r²SCAN run on Ru2 Te2 Y3 (No. 166) finished: spin polarization of the current (negative for minority spin) = -7 %, smallest unscreened plasma frequency for any polarisation direction = 2.00 eV, max. eigenvalue of the ωp tensor = 3.07 eV, resistivity–mean free path product = 25.4 10⁻¹⁶ Ω m², ρλ along the best axis = 20.4 10⁻¹⁶ Ω m², ρ × λ (worst-case axis) = 49.5 10⁻¹⁶ Ω m²
r²SCAN run on ThPaPt2 (P21/c) finished: spin polarization of the current (negative for minority spin) = 0.0 %, smallest unscreened plasma frequency for any polarisation direction = 2.38 eV, max. eigenvalue of the ωp tensor = 3.17 eV, resistivity–mean free path product = 18.6 10⁻¹⁶ Ω m², ρλ along the best axis = 14.7 10⁻¹⁶ Ω m², ρ × λ (worst-case axis) = 24.9 10⁻¹⁶ Ω m²
r²SCAN run on monoclinic niobium(IV) telluride (No. 12) finished: spin polarization of the current (negative for minority spin) = 0.0 %, smallest unscreened plasma frequency for any polarisation direction = 1.20 eV, max. eigenvalue of the ωp tensor = 3.13 eV, resistivity–mean free path product = 41.2 10⁻¹⁶ Ω m², ρλ along the best axis = 20.9 10⁻¹⁶ Ω m², ρ × λ (worst-case axis) = 103.4 10⁻¹⁶ Ω m²
r²SCAN+rVV10 run on Be5 Ir2 Pt2 (No. 139) finished: spin polarization of the current (negative for minority spin) = 0.0 %, rms group velocity of electrons at the Fermi energy = 8.36 10⁵ m/s, smallest unscreened plasma frequency for any polarisation direction = 3.04 eV, resistivity–mean free path product = 13.8 10⁻¹⁶ Ω m², ρλ along the best axis = 10.2 10⁻¹⁶ Ω m², ρ × λ (worst-case axis) = 48.3 10⁻¹⁶ Ω m²
r²SCAN run on Ru3 Y5 (No. 193) finished: spin polarization of the current (negative for minority spin) = -12 %, smallest unscreened plasma frequency for any polarisation direction = 2.18 eV, max. eigenvalue of the ωp tensor = 3.47 eV, resistivity–mean free path product = 23.9 10⁻¹⁶ Ω m², ρλ along the best axis = 14.5 10⁻¹⁶ Ω m², ρ × λ (worst-case axis) = 35.3 10⁻¹⁶ Ω m²
r²SCAN run on Au1 Zn2 (No. 63) finished: spin polarization of the current (negative for minority spin) = 0.0 %
r²SCAN run on Sb5 Sn3 (No. 164) finished: spin polarization of the current (negative for minority spin) = 0.0 %, smallest unscreened plasma frequency for any polarisation direction = 2.55 eV, max. eigenvalue of the ωp tensor = 3.98 eV, resistivity–mean free path product = 26.0 10⁻¹⁶ Ω m², ρλ along the best axis = 21.2 10⁻¹⁶ Ω m², ρ × λ (worst-case axis) = 46.8 10⁻¹⁶ Ω m²
r²SCAN+rVV10 run on Sb2 Si1 V4 (No. 140) finished: spin polarization of the current (negative for minority spin) = 0.0 %, rms group velocity of electrons at the Fermi energy = 1.90 10⁵ m/s, smallest unscreened plasma frequency for any polarisation direction = 1.61 eV, resistivity–mean free path product = 28.1 10⁻¹⁶ Ω m², ρλ along the best axis = 17.7 10⁻¹⁶ Ω m², ρ × λ (worst-case axis) = 39.7 10⁻¹⁶ Ω m²
r²SCAN+rVV10 run on Cu4SeS3 (R-3m) finished: spin polarization of the current (negative for minority spin) = 0.0 %, rms group velocity of electrons at the Fermi energy = 5.20 10⁵ m/s, smallest unscreened plasma frequency for any polarisation direction = 1.39 eV, resistivity–mean free path product = 17.8 10⁻¹⁶ Ω m², ρλ along the best axis = 12.5 10⁻¹⁶ Ω m², ρ × λ (worst-case axis) = 127.8 10⁻¹⁶ Ω m²
r²SCAN run on Au3 La8 Pt3 (No. 155) finished: spin polarization of the current (negative for minority spin) = 0.0 %, smallest unscreened plasma frequency for any polarisation direction = 1.77 eV, max. eigenvalue of the ωp tensor = 2.11 eV, resistivity–mean free path product = 28.9 10⁻¹⁶ Ω m², ρλ along the best axis = 24.3 10⁻¹⁶ Ω m², ρ × λ (worst-case axis) = 31.9 10⁻¹⁶ Ω m²
r²SCAN+rVV10 run on La3 Sb5 Zr1 (No. 193) finished: spin polarization of the current (negative for minority spin) = 0.0 %, rms group velocity of electrons at the Fermi energy = 4.98 10⁵ m/s, smallest unscreened plasma frequency for any polarisation direction = 1.77 eV, resistivity–mean free path product = 34.5 10⁻¹⁶ Ω m², ρλ along the best axis = 18.5 10⁻¹⁶ Ω m², ρ × λ (worst-case axis) = 61.1 10⁻¹⁶ Ω m²
r²SCAN run on ThCuPO (P4/nmm) finished: spin polarization of the current (negative for minority spin) = 0.0 %, smallest unscreened plasma frequency for any polarisation direction = 0.39 eV, max. eigenvalue of the ωp tensor = 0.87 eV, resistivity–mean free path product = 295.3 10⁻¹⁶ Ω m², ρλ along the best axis = 227.6 10⁻¹⁶ Ω m², ρ × λ (worst-case axis) = 729.0 10⁻¹⁶ Ω m²